Simulation summary

## TiTaN (P3m1), Zr substituting for Ti, 25% Zr
optPBE-vdW results
density of states within about 0.4 eV of the Fermi level: 0.348 states/eV per atom

## Fr<sub>2</sub>Se, (110) film, thickness ≈ 15 Å, Rb substituted for the outermost Fr
hybrid DFT (HSE06) results
electron affinity: 1.82 eV